First-principles data

r²SCAN ΔSCF on r²SCAN+rVV10 geometries gives an N atom (bonded to 2 C and Sn, and to Hf of the surface; one of 2 alike) of intact adsorbed Sn(NMe2)4 on monoclinic HfO₂(1̄11) hydroxylated to 2.3 bridged and 2.3 terminal OH groups/nm² (coverage 0.76 × 10¹⁴ cm⁻²) (remark: not checked against measurements; at best metastable, as a reacted form is lower) a N 1s binding energy shift with respect to N bound to 2 C and one Sn in gas-phase TDMASn of -0.18 eV, an initial-state N 1s CLS (ref.: N bonded to 2 C and Sn in gas-phase Sn(NMe2)4) of 1.10 eV and a final-state contribution to the N 1s core-level shift vs. N bonded to 2 C and Sn in gas-phase Sn(NMe2)4 of -1.28 eV. HSE06 ΔSCF predicts that an N atom (bonded to 2 Al at 1.92 to 1.99 Å and 2 Ga at 1.94 to 1.96 Å; 3.2 Å from the defect's centre; 0.8 Å into the Al0.25Ga0.75N from the interface at the N face (000-1) of Al0.25Ga0.75N) at an N dangling bond (backed by three Ga) with O in place of the N (charge 0; 1.2 Å into the Al0.25Ga0.75N from the interface at the N face (000-1) of Al0.25Ga0.75N) in a stack of Al₂O₃-covered Al₀.₂₅Ga₀.₇₅N(0001) (remark: atoms' shifts narrowly missed their lab check; one small model of the interface; the glass has partly ordered) has a ΔBE(N 1s) vs. the interior average of defect-free Al₀.₂₅Ga₀.₇₅N of 0.05 eV. PBEsol ΔSCF on r²SCAN+rVV10 geometries gives an N atom (bonded to 2 C and Si) of intact adsorbed SiH3(NiPr2) on adsorbate-free Ge(100) with buckled Ge-Ge dimers in a p(2×2) arrangement (coverage 0.78 × 10¹⁴ cm⁻²) (remark: not checked against measurements) a N 1s BE shift from the gas-phase SiH₃(NiPr₂) value for N with bonds to 2 C and Si of -0.30 eV. LAK ΔSCF on r²SCAN geometries gives an N atom (bonded to 5 Ti at 2.00 to 2.33 Å; 2.9 Å from the defect's centre; in the electrode's outer plane) at interstitial Cl (2.3 Å into the monoclinic ZrO2(010) from the electrode's outer plane) in a stack of monoclinic ZrO₂(010) slab contacted on both sides by TiN(001), with a surplus of 5.5 O atoms nm⁻² (remark: atoms' shifts narrowly missed their lab check; one small model of the interface) an EB(N 1s, with defect) − EB(N 1s, same atom without defect) of -0.25 eV. HSE06 ΔSCF on r²SCAN geometries gives the complex formed by N on the O site and Y on the Al site in α-Al₂O₃ (charge +1, atom: N with 1 O at 1.57 Å, 3 Al at 1.89 to 1.94 Å and 1 Y at 2.19 Å, part of the defect) (remark: such values missed their lab check) a N 1s core-level binding energy shift relative to substitutional N on the O site in charge state -1 of 4.86 eV. RPBE ΔSCF on r²SCAN+rVV10 geometries gives an N atom (bonded to 2 C, and to Pd of the surface) of intact adsorbed pyridine on uncovered (111) face of palladium (coverage 0.95 × 10¹⁴ cm⁻²) (remark: not checked against measurements) a core-level N 1s binding-energy shift (relative to N bonded to 2 C in gaseous pyridine, after adding the adsorbate-free surface's work function) of -1.55 eV. HSE06 ΔSCF on r²SCAN+rVV10 geometries predicts that an N atom (bonded to 2 C and Hf; accepting an H bond from O; one of 3 alike) of intact adsorbed Hf(NMe2)4 on OH-terminated MgO(111) with a bridging OH density of 13.1 nm⁻² (coverage 1.09 × 10¹⁴ cm⁻²) (remark: not checked against measurements) has a N 1s core-level shift with respect to N bound to 2 C and Hf in gas-phase Hf(NMe2)4 of -1.86 eV. HSE06 ΔSCF on r²SCAN+rVV10 geometries predicts that an N atom (in C6H14NSi; bonded to 2 C and Si) of reacted SiH3(NiPr2) (split into C6H14NSi (on N and Si), H (on Si) and 2 × H (on N)) on pristine (0001) facet of β-phase Si₃N₄ (coverage 0.67 × 10¹⁴ cm⁻²) (remark: not checked against measurements; the surface is metastable, as it has a lower form; other products may be lower) has a N 1s BE shift from the gas-phase SiH₃(NiPr₂) value for N with bonds to 2 C and Si of -0.21 eV. RPBE ΔSCF on r²SCAN+rVV10 geometries gives an N atom (bonded to H and 2 C, and to Ru of the surface) of intact adsorbed HNEtMe on Ru(0001) slab with an ordered (2×2) overlayer of O adatoms in threefold hcp positions (¼ monolayer) (coverage 0.99 × 10¹⁴ cm⁻²) (remark: not checked against measurements) a core-level N 1s binding-energy shift (relative to N bonded to H and 2 C in gaseous HNEtMe, after adding the adsorbate-free surface's work function) of 0.06 eV. r²SCAN ΔSCF gives the complex formed by Mg on the B site and a vacant N site in hexagonal BN (at the measured lattice, charge -2, atom: N with 2 B at 1.38 Å and 1 Mg at 1.92 Å, 1.9 Å from the defect) (remark: such values missed their lab check) a ΔBE(N 1s) vs. defect-free bulk of -4.03 eV, an initial-state N 1s binding-energy shift with respect to the pristine crystal of -3.91 eV and a screening contribution to the N 1s binding-energy shift with respect to the pristine crystal of -0.12 eV. HSE06 ΔSCF gives an N atom (bonded to 1 Al at 1.89 Å and 3 Ga at 1.95 to 1.96 Å; 3.2 Å from the defect's centre; 1.0 Å into the Al0.25Ga0.75N from the interface at the Ga face (0001) of GaN) at an N vacancy (charge 0; spin moment 1 μB; 1.6 Å into the GaN from the interface at the Ga face (0001) of GaN) in a stack of commensurately strained Al₀.₂₅Ga₀.₇₅N on (0001) GaN (remark: atoms' shifts narrowly missed their lab check; one small model of the interface; the alloy is an ordered stand-in; the mean of any spin-split line; includes this model's interface dipole) a ΔBE(N 1s) vs. the interior average of defect-free GaN of -0.20 eV. PBEsol ΔSCF on r²SCAN+rVV10 geometries gives an N atom (in C11H24N3Zr; bonded to 2 C and Zr; N-C 1.44 Å, N-Zr 2.08 Å) of reacted ZrCp(NMe2)3 (turned into C11H24N3Zr (with H from the slab, on O)) on a-SiO₂ (4.1 OH/nm²) (coverage 0.69 × 10¹⁴ cm⁻²) (remark: not checked against measurements; one small patch, and a learned potential made the glass; the surface is metastable, as it has a lower form; other products may be lower) a core-electron binding-energy shift, N 1s, relative to N bonded to 2 C and Zr in ZrCp(NMe2)3 gas, averaged over 3 such sites of -0.49 eV. PBEsol ΔSCF on r²SCAN+rVV10 geometries predicts that an N atom (bonded to 2 C and Ti; one of 2 alike) of intact adsorbed Ti(NMe2)4 on bare C54-TiSi2(001) (coverage 0.64 per nm²) (remark: not checked against measurements; the thin slab distorts; the surface is metastable, as it has a lower form; partly dissociated, with a bond stretched by over 18%) has a N 1s binding energy shift with respect to N bound to 2 C and one Ti in gas-phase TDMAT (work function of the adsorbate-free surface added) of -1.10 eV. r²SCAN ΔSCF on r²SCAN+rVV10 geometries predicts that an N atom (bonded to 2 C, and to Ti of the surface) of intact adsorbed pyridine on clean (101)-oriented anatase-type TiO₂ surface (coverage 0.86 × 10¹⁴ cm⁻²) (remark: not checked against measurements) has a ΔEB(N 1s) vs. N bonded to 2 C in the free pyridine molecule of 0.55 eV, an initial-state part of the N 1s shift (relative to N bonded to 2 C in gaseous pyridine) of 2.06 eV and a final-state (screening) part of the N 1s shift (relative to N bonded to 2 C in gaseous pyridine) of -1.51 eV. r²SCAN ΔSCF gives the complex formed by O on the N site and Sc on the Al site in Al1 N1 (charge +1, atom: N with 3 Al at 1.87 to 1.88 Å and 1 Sc at 2.02 Å, 2.0 Å from the defect) (remark: such values missed their lab check) a ΔBE(N 1s) vs. defect-free bulk of 0.17 eV, an initial-state N 1s binding-energy shift with respect to the pristine crystal of 0.32 eV and a screening contribution to the N 1s binding-energy shift with respect to the pristine crystal of -0.15 eV. RPBE ΔSCF on r²SCAN+rVV10 geometries predicts that an N atom (in C8H24N4Ta; bonded to 2 C and Ta; N-C 1.44 to 1.46 Å, N-Ta 2.04 Å) of reacted Ta(NMe2)5 (split into C8H24N4Ta (on Rh) and C2H6N (on Rh)) on uncovered (111) face of rhodium (coverage 1.01 × 10¹⁴ cm⁻²) (remark: not checked against measurements; other products may be lower) has a core-level N 1s binding-energy shift (relative to N bonded to 2 C and Ta in gaseous Ta(NMe2)5, a mean over 5 such atoms, after adding the adsorbate-free surface's work function) of 0.07 eV. PBEsol ΔSCF on HSE06 geometries predicts that an N atom (bonded to 3 Si at 1.67 to 1.75 Å; bonded to the added Si; 6.4 Å into the amorphous Si3N4 from the other interface) at interstitial Si (charge +2; 6.8 Å into the amorphous Si3N4 from the interface) in a stack of SiO2 on Si3N4 (remark: atoms' shifts narrowly missed their lab check; one small model of the interface; includes a wider rearrangement of the stack; a bond of the stack has broken; not converged with the cell's size) has a N 1s binding energy shift relative to the average inside the defect-free amorphous Si₃N₄ of 0.54 eV and a N 1s core-level shift in the initial-state approximation, relative to the average for atoms inside the amorphous Si₃N₄ in the absence of the defect of 0.42 eV. r²SCAN ΔSCF on HSE06 geometries gives an N atom (bonded to 2 Al at 1.84 to 1.96 Å and 2 Ga at 1.90 to 1.91 Å; 4.6 Å from the defect's centre; 1.3 Å into the Al0.25Ga0.75N from the interface at the N face (000-1) of Al0.25Ga0.75N) at an N vacancy (charge +2; spin moment 1 μB; 5.8 Å into the Al0.25Ga0.75N from the interface at the N face (000-1) of Al0.25Ga0.75N) in a stack of Al₀.₂₅Ga₀.₇₅N/Si₃N₄ heterostructure formed on the polar surfaces of Al₀.₂₅Ga₀.₇₅N (remark: atoms' shifts narrowly missed their lab check; one small model of the interface; the mean of any spin-split line) an EB(N 1s, with defect) − EB(N 1s, same atom without defect) of 1.52 eV. PBEsol ΔSCF on r²SCAN+rVV10 geometries gives an N atom (bonded to 2 C and Si, and to Zn of the surface; one of 2 alike) of intact adsorbed SiMe2(NMe2)2 on hydroxylated wurtzite ZnO(0001) surface with 5.6 OH per nm² in bridge sites (coverage 0.92 × 10¹⁴ cm⁻²) (remark: not checked against measurements; the slab has an unscreened polarization field; a bond of the surface opens) a nitrogen 1s core-level shift (CLS) vs. the N atom with 2 C and one Si as nearest neighbours in the free SiMe2(NMe2)2 molecule of -1.37 eV. PBEsol ΔSCF on r²SCAN geometries predicts that the complex formed by In on the Zn site and N on the Se site in Se1 Zn1 (charge 0, atom: N with 3 Zn at 1.99 Å and 1 In at 2.12 Å, part of the defect) (remark: such values missed their lab check) has a N 1s core-level binding energy shift relative to substitutional N on the Se site in charge state -1 of 0.59 eV. PBEsol ΔSCF on r²SCAN+rVV10 geometries gives an N atom (in F2HN, which has no bond to the surface; bonded to H and 2 F; donating an H bond to F) of reacted NF3 (split into F2HN (with H from the slab, with no bond to the surface) and F (on Si)) on H/Si(110) (1 ML, one H on each top Si) (coverage 0.80 × 10¹⁴ cm⁻²) (remark: not checked against measurements; other products may be lower; less sure, as electrons probably drifted into a level that the hole pulls down; a charge-transfer final state, so the main line may lie higher) a N 1s binding energy shift relative to N bonded to 3 F in gas-phase NF₃ of -6.12 eV. PBEsol ΔSCF on r²SCAN+rVV10 geometries gives an N atom (bonded to 3 Co of the surface) of adsorbed atomic N on uncovered (0001) face of cobalt (coverage 1.19 × 10¹⁴ cm⁻²) (remark: not checked against measurements) a N 1s BE shift from N with 3 bonded H neighbors in NH₃ vapor (WF of the adsorbate-free surface added) of -3.65 eV. HSE06 ΔSCF on r²SCAN+rVV10 geometries predicts that an N atom (in C4H13N2Si; bonded to 2 C and Si, and to Ga of the surface) of reacted SiH(NMe2)3 (split into C4H13N2Si (on Ga and N) and C2H6N (on Ga)) on GaN(101̄0) (clean surface) (coverage 1.01 × 10¹⁴ cm⁻²) (remark: not checked against measurements; other products may be lower) has a N 1s XPS chemical shift vs. gas-phase SiH[N(CH3)2]3 (N bonded to 2 C and Si) of 0.82 eV. PBEsol ΔSCF on r²SCAN+rVV10 geometries predicts that an N atom (in C6H14N; bonded to 2 C, and to In of the surface) of the adsorbed product of the step SiH3(NiPr2) → SiH3* + NiPr2* on bare InAs(110) (coverage 0.64 per nm²) (remark: not checked against measurements; the product may have lower forms) has a N 1s BE shift from the gas-phase SiH₃(NiPr₂) value for N with bonds to 2 C and Si of -2.33 eV. r²SCAN ΔSCF on r²SCAN+rVV10 geometries gives an N atom (in C2H6N; bonded to 2 C, and to Si of the surface) of reacted Sn(NMe2)4 (split into C6H18N3Sn (on Ge and Si) and C2H6N (on Si)) on bare Si0.5Ge0.5(100), with buckled dimers (p(2×2)) (coverage 0.82 per nm²) (remark: not checked against measurements; one random arrangement of the alloy; other products may be lower) a N 1s binding energy shift with respect to N bound to 2 C and one Sn in gas-phase TDMASn of -0.15 eV, an initial-state N 1s CLS (ref.: N bonded to 2 C and Sn in gas-phase Sn(NMe2)4) of 1.32 eV and a final-state contribution to the N 1s core-level shift vs. N bonded to 2 C and Sn in gas-phase Sn(NMe2)4 of -1.47 eV. PBEsol ΔSCF on r²SCAN+rVV10 geometries gives an N atom (in C8H24N4Ta; bonded to 2 C and Ta) of the adsorbed product of the step Ta(NMe2)5 → Ta(NMe2)4* + NMe2* on uncovered (110) face of tungsten (coverage 0.88 × 10¹⁴ cm⁻²) (remark: not checked against measurements; the product may have lower forms; the hole is probably overscreened in this small cell; a charge-transfer final state, so the main line may lie higher) a core-level N 1s binding-energy shift (relative to N bonded to 2 C and Ta in gaseous Ta(NMe2)5, a mean over 5 such atoms, after adding the adsorbate-free surface's work function) of 0.60 eV.